Calculated properties

At the transition-state theory on r2SCAN+rVV10 level, a single Cr adatom at a close-packed step of Ir(100) (remark: this method missed its lab check on barriers) shows a rate per path of hopping on the terrace (25 °C) of 0.23 s⁻¹, a rate per path of hopping on the terrace (100 °C) of 110 s⁻¹, a rate per path of hopping on the terrace (250 °C) of 120000 s⁻¹ and a rate per path of hopping on the terrace (400 °C) of 5.8e+06 s⁻¹.